When CoNiAgIr [Pmm2] is calculated with optB88-vdW, the density of states N(E) averaged over approximately E_F ± 0.2 eV is 1.426 states/eV per atom, the Fermi velocity averaged over the Fermi surface is 2.050 10⁵ m/s, the spin polarization near the Fermi level is -42.08 % and the largest on-site spin moment is 1.619 μB. When HfTi2N2 [Immm] (at 2.5 GPa) is calculated with vdW-DF3-opt2, the density of states N(E) averaged over approximately E_F ± 0.2 eV is 0.402 states/eV per atom. When Ti2PtAl3 [Cmmm] is calculated with r²SCAN, the density of states N(E) averaged over approximately E_F ± 0.2 eV is 0.602 states/eV per atom, the free-carrier plasma energy averaged over all directions is 3.750 eV and the ⟨ρλ⟩ (orientational average) is 14.17 10⁻¹⁶ Ω m². When AgCuAl4 [P4/mmm] is calculated with LDA (VWN), the density of states N(E) averaged over approximately E_F ± 0.2 eV is 0.262 states/eV per atom. We ran WC on Zr2Ti2SnSb [I4mm] (on the lattice of Zr2Ti2BiSb) and found that its density of states N(E) averaged over approximately E_F ± 0.2 eV is 0.887 states/eV per atom. When B2 VRu [Pm-3m] (-1.5% biaxial strain in the (110) plane) is calculated with HSE06, the density of states N(E) averaged over approximately E_F ± 0.2 eV is 1.135 states/eV per atom, the Fermi velocity averaged over the Fermi surface is 3.998 10⁵ m/s, the strain energy E_s is 4.916 meV atom⁻¹ and the half-trace of the in-plane stress tensor (compression negative) is -3.807 GPa. We ran r²SCAN on Sc3Zn2In [P4/mmm] and found that its density of states N(E) averaged over approximately E_F ± 0.2 eV is 0.678 states/eV per atom, its free-carrier plasma energy averaged over all directions is 3.236 eV, its intraband plasma energy for polarisation parallel to the basal plane is 3.664 eV, its free-carrier plasma energy in the c direction is 2.135 eV, its ⟨ρλ⟩ (orientational average) is 17.98 10⁻¹⁶ Ω m² and its basal-plane ρλ is 14.98 10⁻¹⁶ Ω m². When Sn2S3Se [P3m1] is calculated with LDA, the density of states N(E) averaged over approximately E_F ± 0.2 eV is 0.403 states/eV per atom. We ran rVV10+SOC on HfTiSe2Te2 [P2/m] and found that its density of states N(E) averaged over approximately E_F ± 0.2 eV is 0.317 states/eV per atom. When HfIr2Ga [I4/mmm] (-2.4% biaxial strain in the (001) plane, other dimensions held) is calculated with r²SCAN, the density of states N(E) averaged over approximately E_F ± 0.2 eV is 0.221 states/eV per atom, the Fermi velocity averaged over the Fermi surface is 9.275 10⁵ m/s, the strain energy E_s is 31.29 meV atom⁻¹ and the half-trace of the in-plane stress tensor (compression negative) is -14.13 GPa. When Li2B [R-3m] (on the lattice of Mg2B) is calculated with r²SCAN, the density of states N(E) averaged over approximately E_F ± 0.2 eV is 0.248 states/eV per atom, the free-carrier plasma energy averaged over all directions is 4.941 eV, the intraband plasma energy for polarisation parallel to the basal plane is 5.600 eV, the free-carrier plasma energy in the c direction is 3.245 eV, the ⟨ρλ⟩ (orientational average) is 15.53 10⁻¹⁶ Ω m² and the basal-plane ρλ is 12.34 10⁻¹⁶ Ω m². When Ca2RuNi2 [Immm] is calculated with AM05, the density of states N(E) averaged over approximately E_F ± 0.2 eV is 0.947 states/eV per atom. We ran HSE06 on NbMo2Rh [Ama2] and found that its density of states N(E) averaged over approximately E_F ± 0.2 eV is 0.785 states/eV per atom. When Ga4SeTe5 [R-3m] is calculated with optB88-vdW, the density of states N(E) averaged over approximately E_F ± 0.2 eV is 0.482 states/eV per atom. When Ca4Pd4MgZn [C2/m] is calculated with HSEsol+SOC, the density of states N(E) averaged over approximately E_F ± 0.2 eV is 0.321 states/eV per atom. We ran SG4 on LiNi2P2 [I4/mmm] (+3% biaxial strain in the (001) plane) and found that its density of states N(E) averaged over approximately E_F ± 0.2 eV is 0.494 states/eV per atom, its strain energy E_s is 12.94 meV atom⁻¹ and its half-trace of the in-plane stress tensor (compression negative) is 5.484 GPa. We ran WC on Mo2CrMn3 [R-3m] (+1% biaxial strain in the (0001) plane) and found that its density of states N(E) averaged over approximately E_F ± 0.2 eV is 1.450 states/eV per atom. We ran r²SCAN on NbTa2Mo3 [Cmm2] and found that its density of states N(E) averaged over approximately E_F ± 0.2 eV is 0.725 states/eV per atom, its free-carrier plasma energy averaged over all directions is 6.955 eV and its ⟨ρλ⟩ (orientational average) is 7.106 10⁻¹⁶ Ω m². We ran vdW-DF-C09 on Pd7Ni [Fm-3m] (remark: doubtful: the run may have ended in a false, metastable or unconverged electronic or spin state) and found that its density of states N(E) averaged over approximately E_F ± 0.2 eV is 2.330 states/eV per atom and its largest on-site spin moment is 0.000 μB. We ran WC on Sr2RuCuSi2 [P-4m2] and found that its density of states N(E) averaged over approximately E_F ± 0.2 eV is 0.553 states/eV per atom. When VNb [P4/nmm] is calculated with optPBE-vdW, the density of states N(E) averaged over approximately E_F ± 0.2 eV is 1.600 states/eV per atom and the Fermi velocity averaged over the Fermi surface is 3.728 10⁵ m/s. We ran r²SCAN on FeNi2Ge [Fm-3m] and found that its density of states N(E) averaged over approximately E_F ± 0.2 eV is 0.571 states/eV per atom, its Fermi velocity averaged over the Fermi surface is 4.539 10⁵ m/s, its spin polarization near the Fermi level is -29.27 % and its largest on-site spin moment is 3.090 μB. We ran r2SCAN+SOC on MoZn3Ga3 [R-3m] and found that its density of states N(E) averaged over approximately E_F ± 0.2 eV is 0.397 states/eV per atom. When Pt2NiGa [P4/mmm] (+6.75% shear strain between [001] and [100]) is calculated with LDA, the density of states N(E) averaged over approximately E_F ± 0.2 eV is 0.899 states/eV per atom, the Fermi velocity averaged over the Fermi surface is 2.830 10⁵ m/s, the largest on-site spin moment is 0.000 μB, the strain energy E_s is 19.73 meV atom⁻¹ and the τ is 7.067 GPa. When Ta3Se [Pm-3n] is calculated with LDA, the density of states N(E) averaged over approximately E_F ± 0.2 eV is 0.518 states/eV per atom. We ran LDA on CrPt2Ni2 [C2/m] (remark: not the ground state) and found that its density of states N(E) averaged over approximately E_F ± 0.2 eV is 1.375 states/eV per atom, its spin polarization near the Fermi level is 22.74 % and its largest on-site spin moment is 0.972 μB. We ran rVV10 on HfNbSnC [P-3m1] and found that its density of states N(E) averaged over approximately E_F ± 0.2 eV is 0.387 states/eV per atom. We ran r2SCAN+SOC on Zr2Ge [I4/mcm] and found that its density of states N(E) averaged over approximately E_F ± 0.2 eV is 0.437 states/eV per atom. When CaMgAu2Si [I-4m2] (on the lattice of CaMgAu2Al) is calculated with r2SCAN+SOC, the density of states N(E) averaged over approximately E_F ± 0.2 eV is 0.505 states/eV per atom. When TiVAl2 [I4/mmm] is calculated with MS2, the density of states N(E) averaged over approximately E_F ± 0.2 eV is 0.626 states/eV per atom and the Fermi velocity averaged over the Fermi surface is 3.636 10⁵ m/s. We ran LDA on RuPt [P4/mmm] and found that its density of states N(E) averaged over approximately E_F ± 0.2 eV is 1.321 states/eV per atom and its Fermi velocity averaged over the Fermi surface is 5.107 10⁵ m/s. We ran PBEsol+U on Ti3O [R-3c] and found that its density of states N(E) averaged over approximately E_F ± 0.2 eV is 0.562 states/eV per atom.